Simulation summary

Calculations on the reaction MoH(C5H5)2* + H2 → MoH2(C5H5)2* + H* (with that H on an atom that held the fragment, and then MoC10H12 leaves to the gas) on amorphous Ta2O5 surface with an OH density of 4.7 nm⁻² and chemisorbed O-MoH(C5H5)2* formed when MoCp2H2 reacts at O-H* and releases H2 (lateral cell area: 1.27 nm²) with r2SCAN+rVV10 (remark: one patch of a glass that a learned potential made; the precursor's own reaction is doubtful; the slab has a lower form) yield a newly formed H-O bond length in the product of 0.99 angstrom and a newly formed Mo-H bond length in the product of 1.70 angstrom.